Calculated properties

Task: estimate the HSE06 result for CaLa2Ga4As4O2 (No. 164).
Answer: calculated min. direct gap 1.10 eV, theoretical density 5.45 g/cm3 and ΔE vs. competing phases -22 meV/atom

Q: What does HSE06 give for Cu2FeSiSe4 (No. 121)?
A: The calculated min. direct gap is 2.23 eV.

Q: What does r²SCAN+U give for Ni4Ta2O9 (P-3c1)?
A: The calculated min. direct gap is 3.67 eV and the calculated band gap including spin-orbit coupling is 3.50 eV.

Q: What does HSE06 give for YTe2 (C2/m)?
A: The calculated min. direct gap is 1.54 eV.

Experiment gives CuFeSe2 (eskebornite, Pm-3m) a density of 5.44 g/cm³ (calculated from X-ray cell).
Task: estimate the HSEsol result for copper iron diselenide (No. 115).
Answer: calculated min. direct gap 1.42 eV, theoretical density 5.52 g/cm3 and ΔE vs. competing phases 27 meV/atom

Task: estimate the HSE06 result for NaMnAs (P4/nmm).
Answer: calculated min. direct gap 1.85 eV

Task: estimate the r²SCAN+rVV10 result for PtSnS4 (No. 13).
Answer: calculated min. direct gap 1.49 eV

Q: What does HSE06 give for BaCoN (No. 62)?
A: The calculated min. direct gap is 0.90 eV.

Task: estimate the B3LYP result for Li2Ti2NbPd2AuCdAl2 (No. 44).
Answer: calculated min. direct gap 1.25 eV, calculated band gap including spin-orbit coupling 1.16 eV, theoretical density 7.14 g/cm3 and ΔE vs. competing phases 121 meV/atom

Q: What does HSE06 give for TiWO5 (No. 14)?
A: The calculated min. direct gap is 3.97 eV.

Q: What does HSE06 give for pyrochlore TlTaO3?
A: The calculated min. direct gap is 1.99 eV and the calculated band gap including spin-orbit coupling is 0.94 eV.

Task: estimate the HSE06 result for SiAs3 (No. 166).
Answer: calculated min. direct gap 1.43 eV